First-principles data

ordered In0.25Ga0.75P0.25As0.75 in Pmm2, lead incorporated on the gallium sublattice (next to 3 As and 1 P), 1 in every 12 substituted
functional: r²SCAN+SOC
substitution energy: 1.96 eV